{"formula": "hexagonal boron nitride", "case": "complex of a B-on-N antisite defect and a B-on-N antisite defect (B_{N}–B_{N}), at the measured lattice, charge -1, spin 1/2, about Cs symmetry, nucleus: N with 3 B at 1.46 to 1.51 Å, 2.74 Å from the atom with the most spin, mean of 2 alike", "xc": "HSE06", "principal component of A(¹⁴N) with the smallest absolute value [MHz]": 0.00, "principal component of A(¹⁴N) with the second-largest magnitude [MHz]": 0.07, "largest-magnitude principal component of the nitrogen-14 hyperfine interaction [MHz]": 1.72, "core polarisation term of the ¹⁴N isotropic HFCC [MHz]": -0.32}
{"formula": "hexagonal gallium(III) nitride", "case": "complex of substitutional In on the Ga site and a vacant N site (In_{Ga}–Va_{N}), charge 0, spin 1/2, about Cs symmetry, nucleus: N with 4 Ga at 1.94 to 1.95 Å, 5.05 Å from the atom with the most spin, mean of 2 alike", "xc": "HSE06", "principal component of A(¹⁴N) with the smallest absolute value [MHz]": 19.2, "principal component of A(¹⁴N) with the second-largest magnitude [MHz]": 19.3, "largest-magnitude principal component of the nitrogen-14 hyperfine interaction [MHz]": 24.9, "core polarisation term of the ¹⁴N isotropic HFCC [MHz]": -1.52}
{"formula": "wurtzite aluminium nitride", "sg": "P63mc, No. 186", "case": "complex of substitutional Ca on the Al site and substitutional Sc on the Al site (Ca_{Al}–Sc_{Al}), charge +1, spin 1, about Cs symmetry, nucleus: N with 4 Al at 1.85 to 1.90 Å, 2.8 Å from the atom with the most spin, mean of 2 alike", "xc": "HSE06", "principal component of A(¹⁴N) with the smallest absolute value [MHz]": 0.02, "principal component of A(¹⁴N) with the second-largest magnitude [MHz]": 0.05, "largest-magnitude principal component of the nitrogen-14 hyperfine interaction [MHz]": 4.97, "core polarisation term of the ¹⁴N isotropic HFCC [MHz]": -1.57}
{"formula": "β-trisilicon tetranitride", "case": "substitutional Re on the Si site (Re_{Si}), charge 0, spin 1/2, about Cs symmetry, nucleus: N with 2 Si at 1.72 Å and 1 Re at 2.04 Å, 2.04 Å from the atom with the most spin", "xc": "HSE06", "principal component of A(¹⁴N) with the smallest absolute value [MHz]": -4.77, "principal component of A(¹⁴N) with the second-largest magnitude [MHz]": -6.92, "largest-magnitude principal component of the nitrogen-14 hyperfine interaction [MHz]": -8.09, "core polarisation term of the ¹⁴N isotropic HFCC [MHz]": -0.18}